DFT results

- tetragonal Ac2O2Te [I4/mmm, tetragonal]: r²SCAN minimum actinium–oxygen bond distance d_min 2.48 Å, minimum actinium–tellurium bond distance d_min 3.70 Å
- Sr2PtZn4Ge3 [P-4m2]: r²SCAN minimum zinc–germanium bond distance d_min 2.51 Å, minimum platinum–zinc bond distance d_min 2.55 Å, minimum strontium–zinc bond distance d_min 3.31 Å
- orthorhombic V3TiC [Pnma, orthorhombic]: r²SCAN minimum vanadium–carbon bond distance d_min 2.18 Å, minimum titanium–carbon bond distance d_min 2.34 Å
- trigonal IrCuAsO6 [P-31c, trigonal]: r²SCAN minimum arsenic–oxygen bond distance d_min 1.85 Å, minimum iridium–oxygen bond distance d_min 1.95 Å, minimum copper–oxygen bond distance d_min 2.10 Å
- trigonal RbTaP2O8 [P-3, trigonal]: r²SCAN minimum phosphorus–oxygen bond distance d_min 1.48 Å, minimum tantalum–oxygen bond distance d_min 1.96 Å, minimum rubidium–oxygen bond distance d_min 3.10 Å
- trigonal Ga2Rb2Sb2O7 [P-3m1, trigonal]: r²SCAN minimum gallium–oxygen bond distance d_min 1.78 Å, minimum antimony–oxygen bond distance d_min 1.95 Å, minimum rubidium–oxygen bond distance d_min 3.06 Å
- Bi2O2BrCl [P4mm]: r2SCAN+rVV10 minimum bismuth–oxygen bond distance d_min 2.31 Å, minimum bismuth–chlorine bond distance d_min 3.06 Å, minimum bismuth–bromine bond distance d_min 3.17 Å
- monoclinic PtIrLa2 [P2_1/m, monoclinic]: r²SCAN minimum lanthanum–iridium bond distance d_min 2.95 Å, minimum iridium–platinum bond distance d_min 2.97 Å
- tetragonal SnPt6Hf [P4/mmm, tetragonal]: r²SCAN minimum hafnium–platinum bond distance d_min 2.81 Å, d_NN(Pt–Pt) 2.81 Å, minimum platinum–tin bond distance d_min 2.84 Å
- C20H15FN2O2 [P-1]: r2SCAN+rVV10 minimum carbon–hydrogen bond distance d_min 1.08 Å, minimum carbon–nitrogen bond distance d_min 1.29 Å, minimum carbon–fluorine bond distance d_min 1.35 Å, minimum carbon–oxygen bond distance d_min 1.35 Å, d_NN(C–C) 1.37 Å
- rhombohedral Ba2NAt [R-3m, rhombohedral]: r2SCAN+rVV10 minimum barium–nitrogen bond distance d_min 2.82 Å, minimum barium–astatine bond distance d_min 3.70 Å
- Y2CuSn4 [Amm2]: r²SCAN minimum copper–tin bond distance d_min 2.47 Å, d_NN(Sn–Sn) 2.85 Å, minimum yttrium–tin bond distance d_min 3.17 Å